Simulation summary

At the HSE06 level, polar orthorhombic (Pca21) HfO₂ with 25% Zr on the cation sites, the dopants filling adjacent cation planes in turn, normal to the b axis (stress-free, Hf24Zr8O64 cell) (remark: not checked against measurements) shows a B_H of 219 GPa and a Hill average of the shear modulus, μ_H of 117 GPa.
According to LDA, polar orthorhombic (Pca21) HfO2 with Cd on 6.25% of the cation sites and compensating vacancies on 3.12% of the O sites (stress-free, one quasi-random Hf30Cd2O62 cell) (remark: not checked against measurements) has a B_H of 223 GPa and a Hill average of the shear modulus, μ_H of 104 GPa.
At the r2SCAN+rVV10 level, polar orthorhombic (Pca2_1) HfO₂, Al on 12.5% of cation sites, Ti on 6.25% of cation sites, compensating O vacancies on 3.12% of O sites (stress-free, one quasi-random Hf26Al4Ti2O62 cell) (remark: not checked against measurements; the polar phase is strongly distorted; uncertain, as one strain is very soft) shows a B_H of 174 GPa and a Hill average of the shear modulus, μ_H of 77 GPa.
According to r²SCAN, polar orthorhombic (Pca21) ZrO2 with In on 12.5% of the cation sites and compensating vacancies on 3.12% of the O sites (stress-free, one quasi-random Zr28In4O62 cell) (remark: not checked against measurements) has a B_H of 188 GPa and a Hill average of the shear modulus, μ_H of 86 GPa.
According to LDA, polar orthorhombic (Pca2_1) HfO₂, Gd on 12.5% of cation sites, Si on 6.25% of cation sites, compensating O vacancies on 3.12% of O sites (stress-free, one quasi-random Hf26Gd4Si2O62 cell) (remark: not checked against measurements; the polar phase is strongly distorted) has a B_H of 171 GPa and a Hill average of the shear modulus, μ_H of 85 GPa.
At the GGA-PBEsol level, polar orthorhombic (Pca2_1) Hf₀.₅Zr₀.₅O₂, La on 6.25% of cation sites, Ce on 3.12% of cation sites, compensating O vacancies on 1.56% of O sites (stress-free, one quasi-random Zr15Hf14La2CeO63 cell) (remark: not checked against measurements) shows a B_H of 200 GPa and a Hill average of the shear modulus, μ_H of 94 GPa.
At the r2SCAN+rVV10 level, monoclinic (P21/c) Hf0.5Zr0.5O2 with La on 12.5% of the cation sites and compensating vacancies on 3.12% of the O sites (stress-free, one quasi-random Hf14Zr14La4O62 cell) (remark: not checked against measurements) shows a B_H of 172 GPa and a Hill average of the shear modulus, μ_H of 81 GPa.
According to LDA, Pca2₁ ZrO₂ with La on 6.25% and W on 3.12% of the cation sites (stress-free, one quasi-random Zr29La2WO64 cell) (remark: not checked against measurements) has a B_H of 212 GPa and a Hill average of the shear modulus, μ_H of 100 GPa.